Relaxed structures from a DFT study of Hf on Pt's site at the 1/2⟨110⟩ edge dislocation in Pt (Fm-3m)

They can include metastable forms and reference structures, such as a clean host or a free molecule. Learned potentials proposed many of the starting structures, and made any amorphous part.

The defect in the dipole's cell (HfPt743), relaxed in PBEsol with the first 504 atoms held:
744
Lattice="43.3988 0 0 0.072 27.0599 2.4003 0 0 9.6012" pbc="T T T"
Pt 17.412 1.173 0.75
Pt 43.316 1.232 0.742
Pt 14.518 1.335 0.722
Pt 2.809 1.381 0.715
Pt 5.726 1.518 0.681
Pt 11.602 1.488 0.688
Pt 8.665 1.58 0.66
Pt 23.445 7.534 0.747
Pt 37.28 7.6 0.739
Pt 20.682 7.667 0.737
Pt 40.041 7.738 0.734
Pt 17.937 7.819 0.743
Pt 42.781 7.883 0.747
Pt 40.439 1.08 0.767
Pt 26.212 7.436 0.76
Pt 28.977 7.391 0.767
Pt 31.743 7.41 0.764
Pt 34.511 7.485 0.752
Pt 2.082 8.025 0.79
Pt 15.229 7.973 0.779
Pt 12.57 8.113 0.848
Pt 4.732 8.146 0.865
Pt 9.952 8.165 0.94
Pt 7.347 8.165 0.953
Pt 4.16 3.632 1.438
Pt 13.181 3.594 1.448
Pt 7.147 3.736 1.368
Pt 10.206 3.72 1.379
Pt 38.896 3.206 1.547
Pt 18.976 3.287 1.53
Pt 16.093 3.446 1.497
Pt 41.762 3.354 1.523
Pt 1.244 3.5 1.489
Pt 21.845 3.13 1.555
Pt 36.039 3.062 1.568
Pt 27.621 9.682 1.561
Pt 30.361 9.668 1.561
Pt 33.1 9.714 1.558
Pt 24.885 9.754 1.558
Pt 35.837 9.81 1.553
Pt 22.155 9.873 1.556
Pt 38.565 9.943 1.554
Pt 19.439 10.027 1.564
Pt 41.279 10.098 1.567
Pt 16.738 10.197 1.588
Pt 0.58 10.257 1.594
Pt 3.273 10.402 1.622
Pt 14.047 10.358 1.616
Pt 5.969 10.489 1.647
Pt 11.354 10.469 1.641
Pt 41.15 17.002 1.604
Pt 0.471 17.15 1.611
Pt 16.879 17.1 1.604
Pt 14.154 17.236 1.605
Pt 3.203 17.269 1.608
Pt 5.941 17.346 1.603
Pt 11.42 17.329 1.602
Pt 8.681 17.368 1.6
Pt 8.66 10.507 1.666
Pt 8.688 5.866 1.974
Pt 5.533 5.843 2.118
Pt 2.531 5.758 2.249
Pt 11.842 5.82 2.151
Pt 20.533 5.422 2.327
Pt 37.377 5.354 2.34
Pt 40.203 5.492 2.32
Pt 17.694 5.571 2.301
Pt 43.044 5.632 2.295
Pt 14.817 5.712 2.26
Pt 4.418 26.31 2.348
Pt 31.757 5.147 2.376
Pt 26.166 5.177 2.37
Pt 34.561 5.232 2.36
Pt 23.356 5.284 2.35
Pt 20.851 12.245 2.371
Pt 37.163 12.164 2.366
Pt 39.872 12.318 2.374
Pt 18.147 12.415 2.383
Pt 42.578 12.48 2.388
Pt 1.885 12.632 2.4
Pt 15.444 12.582 2.395
Pt 4.597 12.744 2.408
Pt 12.735 12.714 2.404
Pt 7.311 12.796 2.412
Pt 10.022 12.786 2.411
Pt 15.608 19.448 2.42
Pt 42.407 19.356 2.429
Pt 1.774 19.486 2.419
Pt 4.543 19.587 2.405
Pt 7.31 19.64 2.396
Pt 10.076 19.632 2.397
Pt 12.842 19.562 2.407
Pt 39.183 25.865 2.411
Pt 18.806 25.957 2.397
Pt 42.058 26.018 2.387
Pt 15.921 26.121 2.374
Pt 1.537 26.17 2.368
Pt 13.036 26.275 2.353
Pt 1.36 1.307 3.129
Pt 15.967 1.255 3.136
Pt 13.063 1.415 3.107
Pt 4.264 1.453 3.1
Pt 10.136 1.548 3.07
Pt 7.193 1.566 3.065
Pt 35.895 7.538 3.145
Pt 22.062 7.597 3.141
Pt 19.306 7.742 3.137
Pt 38.662 7.667 3.135
Pt 41.415 7.81 3.138
Pt 39.002 1.004 3.178
Pt 18.854 1.091 3.163
Pt 41.877 1.156 3.155
Pt 27.594 7.406 3.165
Pt 30.36 7.392 3.167
Pt 33.126 7.441 3.159
Pt 24.828 7.48 3.154
Pt 16.577 7.897 3.157
Pt 0.738 7.955 3.165
Pt 13.893 8.047 3.209
Pt 3.413 8.092 3.224
Pt 38.496 14.54 3.175
Pt 19.528 14.634 3.18
Pt 41.202 14.703 3.189
Pt 16.824 14.803 3.191
Pt 0.512 14.858 3.198
Pt 14.113 14.948 3.196
Pt 3.228 14.984 3.2
Pt 11.395 15.045 3.199
Pt 5.949 15.063 3.201
Pt 8.673 15.086 3.201
Pt 40.861 21.53 3.245
Pt 17.132 21.625 3.233
Pt 0.288 21.669 3.225
Pt 3.105 21.793 3.205
Pt 14.31 21.76 3.21
Pt 5.91 21.883 3.187
Pt 8.705 21.911 3.182
Pt 11.502 21.864 3.191
Pt 6.042 8.174 3.312
Pt 11.258 8.158 3.294
Pt 8.649 8.152 3.365
Pt 5.642 3.694 3.805
Pt 8.679 3.743 3.753
Pt 11.704 3.664 3.817
Pt 20.412 3.208 3.944
Pt 40.328 3.28 3.936
Pt 17.537 3.367 3.915
Pt 43.2 3.428 3.908
Pt 14.642 3.522 3.876
Pt 2.696 3.568 3.866
Pt 37.467 3.132 3.958
Pt 26.252 9.711 3.96
Pt 28.991 9.667 3.962
Pt 31.731 9.684 3.96
Pt 23.519 9.808 3.956
Pt 34.469 9.757 3.956
Pt 20.795 9.947 3.958
Pt 37.202 9.873 3.952
Pt 39.924 10.019 3.959
Pt 18.087 10.111 3.975
Pt 42.631 10.178 3.98
Pt 1.927 10.334 4.009
Pt 15.392 10.281 4.002
Pt 12.701 10.422 4.028
Pt 4.62 10.455 4.034
Pt 39.795 16.923 3.995
Pt 18.236 17.021 3.999
Pt 42.508 17.078 4.01
Pt 1.836 17.214 4.011
Pt 15.518 17.173 4.006
Pt 4.572 17.314 4.006
Pt 12.788 17.289 4.004
Pt 7.311 17.365 4.002
Pt 10.051 17.356 4.001
Pt 42.165 23.816 4.018
Pt 15.818 23.917 4.005
Pt 1.624 23.961 3.997
Pt 4.471 24.086 3.977
Pt 12.964 24.055 3.982
Pt 7.304 24.162 3.959
Pt 10.127 24.151 3.961
Pt 7.317 10.505 4.061
Pt 10.005 10.495 4.056
Pt 7.119 5.864 4.41
Pt 10.266 5.852 4.442
Pt 4.008 5.808 4.603
Pt 13.348 5.773 4.622
Pt 21.946 5.351 4.739
Pt 38.789 5.422 4.731
Pt 19.116 5.496 4.715
Pt 16.263 5.643 4.684
Pt 41.62 5.563 4.709
Pt 1.079 5.698 4.677
Pt 11.596 26.341 4.74
Pt 5.856 26.368 4.736
Pt 8.725 26.417 4.723
Pt 27.565 5.142 4.778
Pt 30.359 5.126 4.781
Pt 24.762 5.225 4.761
Pt 33.158 5.183 4.77
Pt 35.968 5.289 4.751
Pt 35.806 12.097 4.764
Pt 22.205 12.166 4.768
Pt 38.518 12.239 4.769
Pt 19.498 12.329 4.777
Pt 41.225 12.399 4.781
Pt 16.796 12.501 4.79
Pt 0.532 12.559 4.795
Pt 3.24 12.694 4.805
Pt 14.09 12.654 4.8
Pt 5.954 12.777 4.811
Pt 8.666 12.799 4.812
Pt 11.379 12.758 4.808
Pt 41.029 19.284 4.829
Pt 0.39 19.424 4.825
Pt 16.989 19.379 4.824
Pt 3.159 19.541 4.813
Pt 14.225 19.51 4.814
Pt 5.927 19.62 4.8
Pt 8.693 19.644 4.795
Pt 11.458 19.604 4.801
Pt 40.621 25.941 4.799
Pt 17.364 26.039 4.785
Pt 0.098 26.094 4.778
Pt 2.978 26.243 4.759
Pt 14.478 26.2 4.764
Pt 43.316 1.232 5.543
Pt 14.518 1.335 5.522
Pt 2.809 1.381 5.516
Pt 5.725 1.518 5.482
Pt 11.602 1.488 5.488
Pt 8.665 1.58 5.461
Pt 23.445 7.534 5.547
Pt 37.28 7.6 5.54
Pt 20.682 7.667 5.538
Pt 40.041 7.738 5.535
Pt 17.937 7.819 5.544
Pt 42.781 7.883 5.548
Pt 40.439 1.08 5.568
Pt 17.412 1.173 5.55
Pt 26.212 7.436 5.561
Pt 28.977 7.391 5.568
Pt 31.743 7.41 5.564
Pt 34.511 7.485 5.552
Pt 2.082 8.025 5.591
Pt 15.229 7.973 5.579
Pt 12.57 8.113 5.649
Pt 39.849 14.621 5.582
Pt 18.177 14.72 5.586
Pt 42.556 14.782 5.594
Pt 1.869 14.926 5.6
Pt 15.47 14.881 5.594
Pt 4.588 15.03 5.601
Pt 12.755 15.003 5.598
Pt 7.311 15.082 5.602
Pt 10.034 15.073 5.6
Pt 42.275 21.6 5.635
Pt 1.698 21.734 5.615
Pt 15.719 21.695 5.622
Pt 4.509 21.844 5.595
Pt 12.904 21.818 5.6
Pt 7.308 21.906 5.583
Pt 10.102 21.896 5.585
Pt 4.732 8.146 5.665
Pt 9.952 8.165 5.741
Pt 7.347 8.165 5.753
Pt 4.16 3.632 6.238
Pt 13.181 3.594 6.249
Pt 7.147 3.735 6.168
Pt 10.206 3.72 6.18
Pt 38.896 3.205 6.348
Pt 18.976 3.287 6.331
Pt 16.093 3.446 6.298
Pt 41.762 3.354 6.324
Pt 1.244 3.5 6.29
Pt 21.845 3.13 6.356
Pt 36.039 3.062 6.368
Pt 27.621 9.682 6.362
Pt 30.361 9.668 6.362
Pt 33.1 9.714 6.358
Pt 24.885 9.754 6.358
Pt 35.837 9.81 6.354
Pt 22.155 9.873 6.356
Pt 38.565 9.943 6.354
Pt 19.439 10.027 6.365
Pt 41.279 10.098 6.368
Pt 16.738 10.197 6.388
Pt 0.58 10.257 6.395
Pt 3.273 10.402 6.422
Pt 14.048 10.358 6.416
Pt 5.969 10.489 6.448
Pt 11.354 10.469 6.441
Pt 41.15 17.002 6.404
Pt 0.471 17.15 6.412
Pt 16.879 17.1 6.404
Pt 14.154 17.236 6.406
Pt 3.203 17.269 6.409
Pt 5.941 17.346 6.404
Pt 11.42 17.329 6.403
Pt 8.681 17.368 6.401
Pt 40.733 23.742 6.43
Pt 17.25 23.84 6.417
Pt 0.196 23.89 6.408
Pt 3.049 24.027 6.387
Pt 14.389 23.989 6.393
Pt 5.89 24.133 6.367
Pt 11.543 24.111 6.371
Pt 8.715 24.169 6.358
Pt 8.66 10.507 6.466
Pt 8.688 5.866 6.775
Pt 5.533 5.843 6.918
Pt 2.531 5.758 7.05
Pt 11.842 5.82 6.951
Pt 20.533 5.422 7.128
Pt 37.377 5.354 7.141
Pt 40.203 5.492 7.121
Pt 17.694 5.571 7.102
Pt 43.044 5.632 7.095
Pt 14.817 5.712 7.061
Pt 4.418 26.31 7.148
Pt 7.292 26.408 7.126
Pt 10.159 26.393 7.129
Pt 31.757 5.147 7.177
Pt 26.166 5.177 7.171
Pt 34.561 5.232 7.161
Pt 23.356 5.284 7.151
Pt 20.851 12.245 7.172
Pt 37.163 12.164 7.166
Pt 39.872 12.318 7.175
Pt 18.147 12.415 7.183
Pt 42.578 12.48 7.188
Pt 1.885 12.632 7.2
Pt 15.444 12.582 7.196
Pt 4.597 12.744 7.208
Pt 12.735 12.714 7.205
Pt 7.311 12.796 7.213
Pt 10.022 12.786 7.211
Pt 15.608 19.448 7.22
Pt 42.407 19.356 7.229
Pt 1.774 19.486 7.22
Pt 4.543 19.587 7.206
Pt 7.31 19.64 7.197
Pt 10.076 19.632 7.197
Pt 12.842 19.562 7.208
Pt 39.183 25.865 7.211
Pt 18.806 25.957 7.197
Pt 42.058 26.018 7.188
Pt 15.921 26.121 7.175
Pt 1.537 26.17 7.169
Pt 13.036 26.275 7.153
Pt 1.36 1.307 7.93
Pt 15.967 1.255 7.937
Pt 13.063 1.415 7.907
Pt 4.264 1.453 7.901
Pt 10.136 1.548 7.87
Pt 7.193 1.566 7.866
Pt 35.895 7.538 7.946
Pt 22.062 7.597 7.942
Pt 19.306 7.742 7.938
Pt 38.662 7.667 7.936
Pt 41.415 7.81 7.938
Pt 39.002 1.004 7.978
Pt 18.854 1.091 7.963
Pt 41.877 1.156 7.956
Pt 27.594 7.406 7.965
Pt 30.36 7.392 7.967
Pt 33.126 7.441 7.959
Pt 24.828 7.48 7.954
Pt 16.577 7.897 7.957
Pt 0.738 7.955 7.966
Pt 13.893 8.047 8.01
Pt 3.413 8.092 8.025
Pt 38.496 14.54 7.975
Pt 19.528 14.634 7.98
Pt 41.202 14.703 7.989
Pt 16.824 14.803 7.991
Pt 0.512 14.858 7.998
Pt 14.113 14.948 7.997
Pt 3.228 14.984 8.001
Pt 11.395 15.045 7.999
Pt 5.949 15.063 8.002
Pt 8.673 15.086 8.002
Pt 40.861 21.53 8.046
Pt 17.132 21.625 8.033
Pt 0.288 21.669 8.025
Pt 3.105 21.793 8.005
Pt 14.31 21.76 8.011
Pt 5.91 21.883 7.988
Pt 8.705 21.911 7.982
Pt 11.502 21.864 7.991
Pt 6.042 8.174 8.112
Pt 11.258 8.158 8.095
Pt 8.649 8.152 8.166
Pt 5.642 3.694 8.605
Pt 8.679 3.743 8.554
Pt 11.704 3.664 8.617
Pt 20.412 3.208 8.744
Pt 40.328 3.28 8.737
Pt 17.537 3.367 8.716
Pt 43.2 3.428 8.709
Pt 14.642 3.523 8.676
Pt 2.696 3.568 8.667
Pt 37.467 3.132 8.758
Pt 26.252 9.711 8.76
Pt 28.991 9.667 8.763
Pt 31.731 9.684 8.761
Pt 23.519 9.808 8.757
Pt 34.469 9.757 8.756
Pt 20.795 9.947 8.759
Pt 37.202 9.873 8.753
Pt 39.924 10.019 8.759
Pt 18.087 10.111 8.775
Pt 42.631 10.178 8.78
Pt 1.927 10.334 8.809
Pt 15.392 10.281 8.803
Pt 12.701 10.422 8.828
Pt 4.62 10.455 8.834
Pt 39.795 16.923 8.795
Pt 18.236 17.021 8.799
Pt 42.508 17.078 8.81
Pt 1.836 17.214 8.811
Pt 15.518 17.173 8.807
Pt 4.572 17.314 8.806
Pt 12.788 17.289 8.805
Pt 7.311 17.365 8.802
Pt 10.051 17.356 8.802
Pt 42.165 23.816 8.819
Pt 15.818 23.917 8.805
Pt 1.624 23.961 8.798
Pt 4.471 24.086 8.777
Pt 12.964 24.055 8.782
Pt 7.304 24.162 8.76
Pt 10.127 24.151 8.762
Pt 7.317 10.505 8.862
Pt 10.005 10.495 8.857
Pt 7.119 5.864 9.211
Pt 10.266 5.852 9.242
Pt 4.008 5.808 9.403
Pt 13.348 5.773 9.423
Pt 21.946 5.351 9.539
Pt 38.789 5.422 9.531
Pt 19.116 5.496 9.516
Pt 16.263 5.643 9.485
Pt 41.62 5.563 9.51
Pt 1.079 5.698 9.477
Pt 11.596 26.341 9.541
Pt 5.856 26.368 9.536
Pt 8.725 26.417 9.523
Pt 27.565 5.142 9.578
Pt 30.359 5.126 9.581
Pt 24.762 5.225 9.562
Pt 33.158 5.183 9.57
Pt 35.968 5.289 9.551
Pt 35.806 12.097 9.564
Pt 22.205 12.166 9.569
Pt 38.518 12.239 9.57
Pt 19.498 12.329 9.577
Pt 41.225 12.399 9.581
Pt 16.796 12.501 9.59
Pt 0.532 12.559 9.595
Pt 3.24 12.694 9.605
Pt 14.09 12.654 9.601
Pt 5.954 12.777 9.611
Pt 8.666 12.799 9.613
Pt 11.379 12.758 9.609
Pt 41.029 19.284 9.63
Pt 0.39 19.424 9.626
Pt 16.989 19.379 9.625
Pt 3.159 19.541 9.613
Pt 14.225 19.51 9.614
Pt 5.927 19.62 9.6
Pt 8.693 19.644 9.596
Pt 11.458 19.604 9.602
Pt 40.621 25.941 9.599
Pt 17.364 26.039 9.586
Pt 0.098 26.094 9.578
Pt 2.978 26.243 9.559
Pt 14.478 26.2 9.565
Pt 39.849 14.621 10.383
Pt 18.177 14.72 10.386
Pt 42.556 14.782 10.395
Pt 1.869 14.926 10.4
Pt 15.47 14.881 10.395
Pt 4.588 15.03 10.401
Pt 12.755 15.003 10.398
Pt 7.311 15.082 10.402
Pt 10.034 15.073 10.401
Pt 42.275 21.6 10.436
Pt 1.698 21.734 10.415
Pt 15.719 21.695 10.422
Pt 4.509 21.844 10.396
Pt 12.904 21.818 10.4
Pt 7.308 21.906 10.383
Pt 10.102 21.896 10.385
Pt 40.733 23.742 11.23
Pt 17.25 23.84 11.217
Pt 0.196 23.89 11.208
Pt 3.049 24.027 11.188
Pt 14.389 23.989 11.194
Pt 5.89 24.133 11.167
Pt 11.543 24.111 11.171
Pt 8.715 24.169 11.158
Pt 7.292 26.408 11.927
Pt 10.159 26.393 11.93
Pt 28.937 0.634 0.84
Pt 26.063 0.71 0.821
Pt 31.808 0.67 0.829
Pt 23.184 0.843 0.796
Pt 34.683 0.778 0.806
Pt 37.564 0.926 0.787
Pt 20.297 1.007 0.774
Pt 27.667 16.521 1.507
Pt 30.364 16.501 1.498
Pt 24.973 16.618 1.531
Pt 33.056 16.568 1.521
Pt 35.751 16.688 1.549
Pt 27.535 2.895 1.597
Pt 30.363 2.877 1.601
Pt 33.196 2.945 1.586
Pt 24.696 2.993 1.577
Pt 22.28 16.767 1.559
Pt 38.444 16.843 1.581
Pt 19.587 16.938 1.588
Pt 29.03 18.869 2.145
Pt 31.642 18.847 2.226
Pt 26.416 18.87 2.257
Pt 34.27 18.929 2.33
Pt 28.962 5.127 2.382
Pt 29.001 11.947 2.365
Pt 26.278 11.992 2.365
Pt 31.725 11.963 2.364
Pt 34.448 12.039 2.362
Pt 23.56 12.095 2.365
Pt 23.778 18.995 2.354
Pt 36.939 19.069 2.392
Pt 21.094 19.153 2.405
Pt 39.657 19.211 2.423
Pt 18.364 19.305 2.423
Pt 36.296 25.712 2.439
Pt 21.698 25.789 2.426
Pt 27.534 25.505 2.496
Pt 30.458 25.481 2.505
Pt 24.615 25.626 2.456
Pt 33.377 25.567 2.468
Pt 30.382 0.643 3.238
Pt 27.489 0.667 3.234
Pt 33.27 0.736 3.227
Pt 24.599 0.79 3.218
Pt 36.129 0.848 3.196
Pt 21.734 0.923 3.185
Pt 27.652 14.248 3.155
Pt 30.365 14.232 3.153
Pt 24.936 14.322 3.157
Pt 33.08 14.278 3.153
Pt 35.791 14.391 3.162
Pt 22.23 14.464 3.167
Pt 22.856 21.334 3.298
Pt 35.114 21.269 3.32
Pt 38.024 21.391 3.269
Pt 19.963 21.478 3.257
Pt 25.931 21.221 3.433
Pt 31.979 21.18 3.488
Hf 28.973 21.137 3.564
Pt 29.016 16.532 3.898
Pt 31.706 16.535 3.908
Pt 26.321 16.562 3.919
Pt 34.403 16.619 3.936
Pt 23.627 16.683 3.945
Pt 26.115 2.938 3.991
Pt 28.949 2.874 4
Pt 31.78 2.903 3.998
Pt 34.621 3.001 3.98
Pt 23.267 3.059 3.97
Pt 37.096 16.764 3.966
Pt 20.936 16.853 3.975
Pt 39.299 23.667 4.043
Pt 18.684 23.761 4.03
Pt 24.521 23.444 4.106
Pt 33.449 23.384 4.122
Pt 36.409 23.517 4.075
Pt 21.574 23.596 4.059
Pt 27.496 23.337 4.198
Pt 30.458 23.32 4.22
Pt 27.718 18.874 4.614
Pt 30.336 18.888 4.589
Pt 25.1 18.922 4.704
Pt 32.951 18.873 4.676
Pt 24.918 12.038 4.765
Pt 27.639 11.964 4.764
Pt 30.363 11.95 4.763
Pt 33.086 11.997 4.763
Pt 35.597 18.996 4.764
Pt 22.442 19.073 4.783
Pt 38.294 19.139 4.812
Pt 19.732 19.23 4.818
Pt 34.846 25.633 4.846
Pt 23.147 25.702 4.835
Pt 37.742 25.785 4.822
Pt 20.251 25.87 4.809
Pt 28.99 25.498 4.923
Pt 31.958 25.549 4.901
Pt 26.034 25.593 4.888
Pt 28.937 0.638 5.621
Pt 26.054 0.708 5.624
Pt 31.816 0.665 5.63
Pt 23.172 0.848 5.606
Pt 34.694 0.782 5.616
Pt 37.565 0.926 5.589
Pt 20.296 1.008 5.576
Pt 29.008 14.232 5.555
Pt 26.294 14.28 5.556
Pt 31.721 14.253 5.553
Pt 34.435 14.331 5.557
Pt 23.584 14.391 5.562
Pt 20.879 14.548 5.574
Pt 37.143 14.463 5.568
Pt 18.549 21.552 5.647
Pt 33.651 21.217 5.735
Pt 24.308 21.268 5.709
Pt 36.585 21.324 5.681
Pt 21.399 21.403 5.668
Pt 39.442 21.46 5.659
Pt 27.385 21.193 5.917
Pt 30.511 21.183 5.975
Pt 27.67 16.53 6.312
Pt 30.358 16.524 6.3
Pt 24.974 16.621 6.334
Pt 33.053 16.575 6.325
Pt 27.535 2.892 6.397
Pt 30.363 2.873 6.402
Pt 33.196 2.942 6.39
Pt 24.696 2.991 6.382
Pt 35.748 16.69 6.351
Pt 22.283 16.769 6.361
Pt 38.443 16.844 6.382
Pt 19.588 16.938 6.389
Pt 20.13 23.68 6.444
Pt 25.949 23.382 6.547
Pt 23.026 23.518 6.479
Pt 34.956 23.45 6.495
Pt 37.855 23.592 6.458
Pt 28.967 23.319 6.627
Pt 32.02 23.337 6.566
Pt 29.028 18.87 6.972
Pt 31.637 18.871 7.025
Pt 26.415 18.89 7.056
Pt 34.263 18.937 7.126
Pt 28.962 5.126 7.181
Pt 29.001 11.945 7.163
Pt 26.277 11.993 7.164
Pt 31.725 11.966 7.162
Pt 34.447 12.041 7.162
Pt 23.56 12.096 7.166
Pt 23.781 19.003 7.151
Pt 36.937 19.068 7.192
Pt 21.096 19.153 7.206
Pt 39.655 19.213 7.226
Pt 18.366 19.307 7.226
Pt 36.299 25.711 7.237
Pt 21.696 25.789 7.224
Pt 27.506 25.508 7.293
Pt 30.479 25.478 7.298
Pt 24.586 25.636 7.263
Pt 33.407 25.576 7.274
Pt 30.369 0.629 8.032
Pt 27.506 0.652 8.027
Pt 33.242 0.714 8.02
Pt 24.627 0.769 8.012
Pt 21.737 0.927 7.991
Pt 36.126 0.853 8.002
Pt 27.651 14.238 7.958
Pt 30.365 14.226 7.955
Pt 24.937 14.328 7.958
Pt 33.08 14.284 7.953
Pt 35.79 14.391 7.962
Pt 22.23 14.465 7.967
Pt 22.841 21.336 8.102
Pt 35.134 21.269 8.118
Pt 38.008 21.392 8.075
Pt 19.979 21.479 8.063
Pt 25.732 21.213 8.201
Pt 32.221 21.178 8.24
Pt 28.952 21.164 8.347
Pt 29.015 16.513 8.697
Pt 31.707 16.534 8.709
Pt 26.32 16.564 8.72
Pt 34.404 16.624 8.736
Pt 23.626 16.689 8.746
Pt 26.121 2.932 8.789
Pt 28.95 2.87 8.801
Pt 31.775 2.897 8.796
Pt 34.615 2.997 8.779
Pt 23.273 3.056 8.769
Pt 37.096 16.765 8.766
Pt 20.936 16.853 8.775
Pt 39.295 23.667 8.844
Pt 18.689 23.761 8.83
Pt 33.504 23.399 8.946
Pt 24.477 23.454 8.926
Pt 36.409 23.525 8.884
Pt 21.575 23.603 8.869
Pt 27.449 23.313 8.975
Pt 30.511 23.283 8.983
Pt 27.722 18.853 9.392
Pt 30.337 18.851 9.371
Pt 25.104 18.928 9.514
Pt 32.949 18.879 9.485
Pt 30.363 11.943 9.564
Pt 24.917 12.037 9.564
Pt 27.639 11.958 9.565
Pt 33.088 11.995 9.562
Pt 35.594 19 9.566
Pt 22.446 19.078 9.586
Pt 38.29 19.141 9.613
Pt 19.737 19.232 9.62
Pt 23.145 25.712 9.648
Pt 37.743 25.789 9.626
Pt 20.25 25.874 9.612
Pt 28.996 25.481 9.671
Pt 31.926 25.505 9.687
Pt 26.064 25.553 9.677
Pt 34.85 25.644 9.661
Pt 29.008 14.222 10.354
Pt 31.726 14.237 10.351
Pt 26.29 14.27 10.355
Pt 34.437 14.33 10.357
Pt 23.582 14.391 10.362
Pt 20.878 14.547 10.373
Pt 37.144 14.462 10.369
Pt 18.55 21.552 10.445
Pt 36.565 21.33 10.501
Pt 21.412 21.408 10.486
Pt 39.44 21.46 10.457
Pt 33.611 21.221 10.615
Pt 24.345 21.272 10.58
Pt 30.492 21.148 10.726
Pt 27.435 21.17 10.701
Pt 20.126 23.681 11.247
Pt 25.995 23.373 11.345
Pt 23.036 23.525 11.297
Pt 34.945 23.457 11.316
Pt 37.857 23.593 11.261
Pt 28.981 23.295 11.415
Pt 31.971 23.326 11.366
